r2SCAN+D4 gives As2O3 (P212121, no. 19) a magnetization M of 0.0 μ_B/atom.
PBE gives CrTiP (P-62m, no. 189) a magnetization M of 0.0 μ_B/atom.
r2SCAN predicts that ZrPbF6 (Cmme, no. 67) has a magnetization M of 0.0 μ_B/atom.
PBE gives Lu2Ge3O6N2 (C2/m, no. 12) a magnetization M of 0.0 μ_B/atom.